rSCAN gives TiVO₄ in I4̄m2, tetragonal a net moment of 0.17 μB per atom.
PBEsol gives TiSiGe in P2/c a volume of 14.6 Å³ per atom.
LDA gives Br at the Se position (next to 3 Mg and 1 Zn) in MgZnSe₂ in R3m, rhombohedral (1 in 14) a calculated widest gap near the Fermi level of 1.471 eV and a calculated gap between filled and empty levels of 0.000 eV.
PBE gives a substitutional Zn dopant in copper (1 in 27) a lattice constant a of 3.640 Å, a mean distance from the doped site to its 12 nearest neighbours of 2.585 Å and a change in volume per atom of 0.577 %.